DFT results

We ran rev-vdW-DF2 on the reaction Ir(CH2CHCH2)* + O* → Ir(CH2CHCH)* + OH* on Ir(111) (remark: this method missed its lab check) and found that its reaction barrier referenced to the separately adsorbed reactants is 1.39 eV.

We ran optB88-vdW//rev-vdW-DF2 on the reaction Cu(hfac)2* + H* → Cu(hfac)* + Hhfac* on Al-terminated θ-CuAl2(001) (Hhfac: hexafluoroacetylacetone (enol), hfac: hexafluoroacetylacetonate) (remark: the same calculation in rev-vdW-DF2 missed its lab check) and found that its reaction barrier referenced to the separately adsorbed reactants is 1.36 eV.

When the conversion of adsorbed OCHNCHO and adsorbed oxygen into adsorbed OCHNCO and adsorbed OH on Cu(111) is calculated with optB88-vdW//rev-vdW-DF2 (remark: the same calculation in rev-vdW-DF2 missed its lab check), the reaction barrier referenced to the separately adsorbed reactants is 1.58 eV.

When the conversion of adsorbed CHCHO and adsorbed oxygen into adsorbed CCHO and adsorbed OH on Mo(321) is calculated with r²SCAN+rVV10//rev-vdW-DF2 (remark: the same calculation in rev-vdW-DF2 missed its lab check), the reaction barrier referenced to the separately adsorbed reactants is 1.16 eV.

When the reaction Ti(CH3CH(CH3)O)(NH2)* + H* → Ti(NH2)* + CH3CH(CH3)OH* on N/Ti-terminated TiN(100) is calculated with rev-vdW-DF2 (remark: this method missed its lab check), the reaction barrier referenced to the separately adsorbed reactants is 2.36 eV.

We ran r²SCAN+rVV10//rev-vdW-DF2 on the reaction Rh(acac)(cod)* + O* → Rh(acac)* + cyclo[CH(O)CH2CH2CHCHCH2CH2CH]* on Rh(211) (acac: acetylacetonate, cod: 1,5-cyclooctadiene) (remark: the same calculation in rev-vdW-DF2 missed its lab check; the saddle is only one stage's, and another may be higher; a much lower path may exist; DFT didn't follow the whole path; the slab's lower magnetic state isn't used) and found that its reaction barrier referenced to the separately adsorbed reactants is 2.90 eV.

When the Al(C2H5)2* + RuF5* → Al(C2H5)2F* + RuF4* step on the (100) surface of RuAl with Al termination is calculated with rev-vdW-DF2 (remark: this method missed its lab check; a lower minimum lies just before the saddle), the reaction barrier referenced to the separately adsorbed reactants is 0.33 eV.

We ran RPBE//rev-vdW-DF2 on the reaction Ni(EtCp)2* + H* → Ni(EtCp)* + EtCpH* on Si-terminated NiSi2(111) (EtCpH: 1-ethylcyclopentadiene) (remark: the path may rise further; only an estimate, as no saddle converged) and found that its reaction barrier referenced to the separately adsorbed reactants is 1.11 eV.